tetragonal SrCa<sub>2</sub>BiN (space group P4/mmm), 600 K by r²SCAN+rVV10 → third-order anharmonic force in classically sampled thermal configurations as a percent of the harmonic force 20, percentage of the inverse lifetime of heat-carrying phonons due to four-phonon collisions 18, percent of lattice heat conduction due to interband phonon tunneling 9